Cs2PtCl2Br2 in Pmm2 (-3% biaxial strain in the (001) plane, other dimensions held) was studied in r2SCAN (remark: without LO-TO splitting), where its maximum zone-center phonon frequency (no LO-TO splitting) equals 303 cm-1.
Within HSE06, GaCoMg in I4mm, tetragonal (with the lattice vectors of MgRuGa) is found to have an average DOS within approximately ±0.2 eV of the Fermi level of 0.188 states/eV per atom, a spin polarization near the Fermi level of -40.87 % and a maximum site-projected spin moment of 1.763 Bohr magnetons.
GeBi2Te4 in R-3m was studied in r²SCAN+rVV10, where its ΔHf equals -0.19 eV per atom. In the lab, it shows a formation enthalpy of -114 kJ/mol.
ordered HfSe1.5Te0.5 in Cm, monoclinic (P = 8 GPa) was studied in r²SCAN+D3(BJ), where its longest Se bond length in the first coordination shell equals 2.634 Å and its ΔV/V equals -15.10 %.
AgK4Cl5 in R-3m, rhombohedral was studied in optPBE-vdW, where its ΔHf equals -1.87 eV per atom.
GaNi2Co in P4/mmm, tetragonal (-2% uniaxial strain parallel to [001]) was studied in r2SCAN, where its V/N equals 11.3 Å3/atom.
chalcopyrite GaLiTe2 in I-42d, tetragonal was studied in PET-OMAD-S (machine-learned potential), where its bulk modulus B0 equals 28 GPa.
SnSrBr6 in Fm-3m, cubic was studied in LDA, where its c11 equals 62.50 GPa, its c12 equals 3.91 GPa and its c44 equals 0.16 GPa.
Al3Ru6TaZr2 in Cmmm, orthorhombic (with the lattice vectors of Zr2TaRu6In3) was studied in r2SCAN, where its average DOS within approximately ±0.4 eV of the Fermi level equals 0.472 states/eV per atom.
Within PBEsol, Mn6AlGaN2 in Fm-3m is found to have a lowest zone-centre optic mode frequency (negative when imaginary) of 133.1 cm-1.
Zn2Cd3SeTe4 in I-4m2, tetragonal was studied in CAM-B3LYP, where its V/N equals 31.4 Å3/atom.
Ga2ZnSc3 in P4/mmm, tetragonal was studied in PBEsol, where its lowest zone-centre optic mode frequency (negative when imaginary) equals 108.0 cm-1, its ρph(300 K) in the ab plane equals 23.41 μΩ-cm, its 300 K lattice-scattering resistivity along c equals 42.65 μΩ-cm, its EPC constant λ equals 0.188 and its electronic mean free path ℓ at room temperature equals 7.982 nm.